## SiO2(101) (α-cristobalite, 4.9 single silanols/nm²), band of the O-H stretch of weakly hydrogen-bonded OH bonded to Si (one mode per cell) at the reacting site after the step O-H* + Si(nPr)(OMe)3 → O-Si(OMe)3* + C3H8, 1.6 nm² surface cell
GGA-PBEsol results
remark: such values missed their lab check in r2SCAN+rVV10; the product may have lower forms
harmonic wavenumber: 3547 cm-1